1. AcCuPuO6 (C2, #5): r²SCAN+U formation enthalpy -2.50 eV per atom
2. Mg7Cu (P-6m2, #187): r2SCAN formation enthalpy 0.04 eV per atom
3. ZrPt5Al (P4/mmm, #123): r2SCAN formation enthalpy -1.01 eV per atom
4. niobium ditelluride (R3m, #160): r²SCAN+rVV10 formation enthalpy -0.54 eV per atom
5. Y6AgGa2 (Immm): r2SCAN formation enthalpy -0.41 eV per atom
6. HfV2Ga4 (I4/mmm, #139): r2SCAN formation enthalpy -0.44 eV per atom
7. CsMo3I3Cl4 (P-31c, #163): r²SCAN+U+rVV10 formation enthalpy -0.83 eV per atom
8. PdCu6Zn (P-6m2): r2SCAN formation enthalpy -0.07 eV per atom
9. Y2Pd2In (Cmmm, #65): r2SCAN formation enthalpy -0.90 eV per atom
10. MgIn2S4 (R-3m): r²SCAN+rVV10 formation enthalpy -1.02 eV per atom
11. Ca2Rh4PtSb3 (P-4m2, #115): r2SCAN formation enthalpy -0.69 eV per atom
12. Sr2Ni3AgAs4 (P-4m2, #115): r2SCAN formation enthalpy -0.65 eV per atom
13. Li4Au2PbSn (P-4m2, #115): r2SCAN formation enthalpy -0.50 eV per atom
14. TiAuZn4 (P6/mmm, #191): r2SCAN formation enthalpy -0.22 eV per atom
15. V4Mn2Zn3C3 (C2/c, #15): r2SCAN formation enthalpy -0.31 eV per atom
16. Cs4KAt5 (I4/mmm, #139): r²SCAN+rVV10 formation enthalpy -1.54 eV per atom
17. YAgO2 (P63/mmc): r2SCAN formation enthalpy -2.48 eV per atom
18. BaAc3Fe4O12 (Amm2): r²SCAN+U formation enthalpy -2.68 eV per atom
19. SrBi5O9 (P1): r²SCAN+rVV10 formation enthalpy -1.49 eV per atom
20. Li3ScNp2Se6 (C2/m, #12): r2SCAN formation enthalpy -1.77 eV per atom
21. NaZn2AlTe4 (I-42m, #121): r²SCAN+rVV10 formation enthalpy -0.61 eV per atom
22. Fe2CoPt2 (C2/m, #12): r2SCAN formation enthalpy -0.23 eV per atom
23. Nd(SH)2Cl (P2_1/m, #11): r2SCAN formation enthalpy -1.36 eV per atom
24. Sc5Cu4Ga (P4/mmm): r2SCAN formation enthalpy -0.35 eV per atom
25. C2H8N4O3 (P2_1/c, #14): r²SCAN+rVV10 formation enthalpy -0.60 eV per atom
26. MnIr4Al5 (P4/mmm): r2SCAN formation enthalpy -0.89 eV per atom
27. RbAgCuF6 (C2, #5): r2SCAN formation enthalpy -1.88 eV per atom
28. Ra2OsO5(OH) (Cm): r2SCAN formation enthalpy -1.98 eV per atom
29. C20H20S4Sn (I-4): r²SCAN+rVV10 formation enthalpy 0.04 eV per atom
30. CrPt2Cu (P4/mmm): r2SCAN formation enthalpy -0.32 eV per atom
31. ThPb (I4_1/amd, #141): r2SCAN formation enthalpy -0.35 eV per atom
32. bismuth thiophosphate (Ibca, #73): r²SCAN+rVV10 formation enthalpy -0.39 eV per atom